Simulation summary

Q: What does RPBE give for the (110) U2Co6Al19 surface in C2/m?
A: The adsorption energy of OH by RPBE is -1.91 eV, the adsorption energy of Cl by RPBE is -2.38 eV and the adsorption energy of Cl less that of OH by RPBE is -0.47 eV.

Task: estimate the RPBE result for the (10-10) MnCu4In surface in P6_3mc.
Answer: adsorption energy of OH by RPBE -0.42 eV, adsorption energy of Cl by RPBE -1.24 eV and adsorption energy of Cl less that of OH by RPBE -0.82 eV

Task: estimate the RPBE result for the (0001) HfCu4In surface in R-3m.
Answer: adsorption energy of OH by RPBE -0.40 eV, adsorption energy of Cl by RPBE -1.32 eV and adsorption energy of Cl less that of OH by RPBE -0.92 eV